First-principles data

We ran DFT-r2SCAN on Li2HfO3 [C2/c] and found that its net moment is 0.00 μB per atom. We ran DFT-HSE06 on luzonite-type InGa3As4 and found that its calculated least direct gap is 1.00 eV and its calculated band gap with spin-orbit coupling is 0.87 eV. Measurements on In0.25Ga0.75As (alloy, F-43m) find a band gap of 1.18 eV (film, strained on GaAs, optical measurement). When the (-314) surface of Mg8Hg3BeS12 [P1] is calculated with DFT-r2SCAN, the surface energy is 0.53 J/m². When Nd(OH)2Br [P2_1/m] is calculated with DFT-r2SCAN, the depth of the self-trapped hole's level is 1.48 eV and the hole self-trapping energy is 0.367 eV.